Computed values

According to r2SCAN+D4, HgIBr in Pmmn has a total magnetic moment per atom of 0.0 μB per atom.